Simulation summary

Q: What does DFT-PBEsol give for Pb5SnSeTe3S2 [Pm]?
A: The energy relative to the composition-weighted average of SnPb5SeTe5 and SnPb5SeS5 in their Pm forms is 48.12 meV/atom.